DFT results

Calculations on the etch step *ZrBr + HBr(g) → *ZrBr-Br + H (on 1 O), where Br is shared with Zr (HBr splitting its H-Br bond; once the site has reacted with 1 HBr) on bare monoclinic ZrO2(-111) (1.33 nm² cell) with RPBE//r2SCAN+rVV10 (remark: not checked against measurements; a barrierless path may exist; a higher saddle may lie on the way; other bonds change too; the product isn't quite the equation's; the saddle covers only a later part of the step; the saddle covers only part of the step) yield an energy barrier of the back reaction from an intermediate of 0.55 eV.
With PW6B95-D3(BJ)//ωB97X-D3(BJ), we obtain for the gas-phase protolysis MoHCp(CO)3 + HI → MoHI(CO)3 + CpH (remark: the same calculation in ωB97M-V missed its lab check on activation energies) a singlet TS enthalpy relative to isolated reactants (T = 298 K) of 128.9 kJ mol⁻¹.
Calculations on an O atom (bonded to 1 In and 2 Ga at 1.84 to 2.18 Å) in amorphous phase of In-Ga-Zn-O with 1:3:2 cation stoichiometry (quenched structure 8, no defects) with LAK on r2SCAN geometries (remark: such values missed their lab check; a learned potential made the glass) yield a nuclear quadrupole coupling constant C_Q of ¹⁷O of 4.27 MHz.
Calculations on the reaction Ru(C2H5)Cp(CO)2* → Ru(C2H5)(CO)2* + (Cp)* on Ru(10-15) precovered with 4.1 C2H5 per nm² (1.69 nm² cell) with harmonic transition-state theory on optB88-vdW//rev-vdW-DF2 (remark: the same calculation in rev-vdW-DF2 missed its lab check on clean surfaces' barriers; the barrier may be far too high, as the path may not begin at the reactant's lowest pose; the saddle has no imaginary mode on a rigid slab; DFT didn't follow the whole path; may be too fast, as any rise to the separated fragments isn't counted) yield a log10(k_f/s⁻¹) at 200 °C of 3.7, a log10(k_f/s⁻¹) at 300 °C of 5.4 and a log10(k_f/s⁻¹) at 400 °C of 6.6.